Hf1 Pt2 Si1 [P2<sub>1</sub>/m, monoclinic] / DFT (PBEsol) / atomic volume: 16.7 Å³ per atom